DFT results

We ran PET-OMat-S (machine-learned potential) on MgHg2Zn2Te5 in I-4m2 and found that its Voigt–Reuss–Hill shear modulus is 15.64 GPa, its polycrystalline Young's modulus (Hill) is 41.01 GPa, its elastic stiffness constant C11 is 60.70 GPa, its elastic stiffness constant C12 is 17.20 GPa, its elastic stiffness constant C13 is 30.07 GPa and its elastic stiffness constant C33 is 49.26 GPa. When the (110) facet of InNiGe in F-43m (4.2 Å slab) is calculated with HSE06, the density of electronic states g(E) within roughly 0.2 eV on either side of the Fermi level is 0.415 states/eV per atom. When TiPdIn in P-62m is calculated with r2SCAN, the volume per atom is 17.3 Å^3/atom. When a neutral Au-on-Rh antisite (Au_Rh) (site 1 of 2) in Y4Rh3Au in P4/mmm (32-atom supercell, elemental reference states) is calculated with vdW-DF2 (remark: doubtful: it includes the strain energy of another functional's geometry), the defect formation energy is 0.49 eV. We ran PET-OMat-S (machine-learned potential) on a neutral Cl monovacancy (V_Cl) in Rb2KRhCl6 in P-3m1 (30-atom supercell, elemental reference states) and found that its defect formation energy is 2.37 eV. When MgZnSSe in P6_3mc is calculated with r2SCAN, the volume per atom is 22.7 Å^3/atom. We ran LDA on a neutral interstitial O atom (O_i) in BaCaGa in P4/nmm (24-atom host supercell) and found that its density of electronic states g(E) within roughly 0.4 eV on either side of the Fermi level is 1.130 states/eV per atom. When Mg4CdHgSe6 in P1 is calculated with HSE06, the formation energy is -1.12 eV atom⁻¹.